high-pressure delta-vanadium(V) oxide by PBEsol → lowest zone-center optical phonon frequency (negative if imaginary) 112.3 1/cm, mean clamped-ion dielectric constant 9.142, mean long-wavelength refractive index 3.023 [measured: V2O5 (Pmmn): electronic permittivity = 4, refractive index = 2.42]
scheelite calcium tungstate by SevenNet-l3i5 (machine-learned potential) → lowest zone-center optical phonon frequency (negative if imaginary) 69.20 1/cm
TaW3 in P4/mmm, #123 by r²SCAN → lowest zone-center optical phonon frequency (negative if imaginary) 150.3 1/cm
Na2HgSiTe4 in I-42m, #121 by r²SCAN → lowest zone-center optical phonon frequency (negative if imaginary) 25.18 1/cm
FrLaO2 in P63/mmc by r2SCAN+D3(BJ)-ATM → lowest zone-center optical phonon frequency (negative if imaginary) 32.08 1/cm, mean clamped-ion dielectric constant 4.055, mean long-wavelength refractive index 2.014, signed birefringence (nε − nω) -0.077
CsMg4As3 in P4/mmm, #123 by PBEsol → lowest zone-center optical phonon frequency (negative if imaginary) 39.33 1/cm
SnCdS2 in P3m1, #156 by r²SCAN → lowest zone-center optical phonon frequency (negative if imaginary) 42.30 1/cm
SOCl2 (thionyl dichloride) in P21/m, #11 by r2SCAN+D3(BJ)-ATM → lowest zone-center optical phonon frequency (negative if imaginary) 38.78 1/cm, mean clamped-ion dielectric constant 2.793, mean long-wavelength refractive index 1.671
In4GaP2Sb3 in R3m, #160 by BEEF-vdW → lowest zone-center optical phonon frequency (negative if imaginary) 24.40 1/cm
YNi4Si in Cmmm, #65 by r²SCAN → lowest zone-center optical phonon frequency (negative if imaginary) 112.3 1/cm
RbBaHgSb in F-43m, #216 by r²SCAN → lowest zone-center optical phonon frequency (negative if imaginary) 41.50 1/cm, lattice thermal conductivity at room temperature, averaged over x, y and z 0.441 W/(m K), directionally averaged lattice thermal conductivity at room temperature without isotope scattering 0.441 W/(m K)
SrNiAu2 in R3m, #160 by PET-OMat-S (machine-learned potential) → lowest zone-center optical phonon frequency (negative if imaginary) 56.75 1/cm
HgPbS2 in P-4m2, #115, at 1 GPa by PBE0+SOC → lowest zone-center optical phonon frequency (negative if imaginary) 18.41 1/cm
Sr2ZrNbO6 in Pm, #6, on the lattice of Sr2ZrTiO6 by PBEsol → lowest zone-center optical phonon frequency (negative if imaginary) 61.40 1/cm
Ba2PdAuP2 in P-6m2, #187, at 4 GPa by MACE-MPA-0 (machine-learned potential) → lowest zone-center optical phonon frequency (negative if imaginary) 68.19 1/cm
Hf2Al in P63/mmc, #194 by PBEsol → lowest zone-center optical phonon frequency (negative if imaginary) 79.40 1/cm, e-ph resistivity at room temperature (I ∥ ab) 44.99 μΩ·cm, phonon-limited resistivity along the c axis at room temperature 34.87 μΩ·cm, dimensionless electron–phonon coupling λel-ph 0.544, conduction-electron mean free path at room temperature 3.142 nm